Simulation summary

Formula	Symmetry	System	Theory	Remark	Result
HfZrO4	Pc	C on O's site, polar orthorhombic phase, Hf and Zr in alternate (001) planes, charge +1, spin 1/2, on the O site with 2 Hf and 2 Zr at a mean 2.19 Å, about C1 symmetry, nucleus: O with 2 Zr at 2.04 to 2.27 Å and 1 Hf at 2.08 Å, 2.57 Å from the atom with the most spin	r2SCAN on HSE06 geometries	this charge is never the stable one; in a test radical the isotropic part was over 25% off the all-electron value	isotropic ¹⁷O HFCC -21.5 MHz; ¹⁷O anisotropic HFCC A_aniso (A∥ = A_iso + 2A_aniso) -6.39 MHz
monoclinic HfO2	P21/c	Al on Hf's site next to interstitial F, charge -1, spin 1/2, about C1 symmetry, nucleus: O with 1 O at 2.07 Å, 3 Hf at 2.19 to 2.24 Å and 1 F at 2.36 Å, part of the defect and with the most spin	DD-PBE0 on HSE06 geometries	this charge is never the stable one	isotropic ¹⁷O HFCC -53.1 MHz; ¹⁷O anisotropic HFCC A_aniso (A∥ = A_iso + 2A_aniso) -97.8 MHz; quadrupolar coupling constant χ of oxygen-17 -9.17 MHz; net spin within the atom's Voronoi cell 0.610 electrons